First-principles data

| crystal | system | method | remark | ¹⁷O QCC (C_Q) [MHz] |
|---|---|---|---|---|
| a-InGaZnO4 at a low density of 4.75 g/cm³ | O atom (bonded to 1 In and 2 Ga; 2.24 Å from the defect) at an O vacancy holding one H (charge -1; as H on metal; the missing O was bonded to 1 In and 2 Ga; nearest metals Ga at 1.6 Å, Ga at 1.8 Å, In at 2.3 Å, Zn at 3.2 Å and Zn at 3.2 Å) | HSE06 on r2SCAN geometries | such values missed their lab check; a learned potential made the glass; metals trap two of the electrons, and in HSE06 such forms are almost never as stable as charge +1 | 5.15 |